Calculated properties

Q: What does DFT (PBE) give for ilmenite FeTiO3 (space group R-3)?
A: The density of states within about 0.2 eV of the Fermi level is 0.433 states/eV per atom, the spin polarisation near the Fermi level is -100 % and the largest spin moment on one atom is 3.524 μB.
In experiments on it, the ordered moment is 4 μB (for Fe, approximate, neutron diffraction).

Task: estimate the WC+SOC result for LiCdPtSn (space group F-43m) (on the lattice of LiMgPtSn).
Answer: density of states within about 0.2 eV of the Fermi level 0.259 states/eV per atom and mean Fermi velocity 9.498 10⁵ m/s

Q: What does DFT (PBE) give for the lead hafnium ruthenium oxide Pb2HfRuO6 (space group I4mm)?
A: The density of states within about 0.2 eV of the Fermi level is 0.288 states/eV per atom, the spin polarisation near the Fermi level is -90.00 % and the largest spin moment on one atom is 1.319 μB.

Q: What does DFT (PBEsol) give for CuTlAl (space group Fmmm)?
A: The density of states within about 0.2 eV of the Fermi level is 0.374 states/eV per atom.

Task: estimate the PW91 result for B2NSb (space group P-4m2).
Answer: density of states within about 0.2 eV of the Fermi level 0.348 states/eV per atom and mean Fermi velocity 6.679 10⁵ m/s

Q: What does DFT (LDA) give for InBNSb (space group R3m) (at the lattice parameters of InBNAs)?
A: The density of states within about 0.2 eV of the Fermi level is 0.100 states/eV per atom.

Task: estimate the DFT (PBE) result for CaMn2SbBi (space group P3m1) (remark: doubtful).
Answer: density of states within about 0.2 eV of the Fermi level 0.362 states/eV per atom

Task: estimate the DFT (r2SCAN) result for ordered Sn0.4Ge0.2Si0.4 (space group Imm2) ([100] axis strained uniaxially by +1.2%).
Answer: density of states within about 0.2 eV of the Fermi level 0.034 states/eV per atom, energy relative to the unstrained cell 1.217 meV/atom and uniaxial stress, positive in tension 1.250 GPa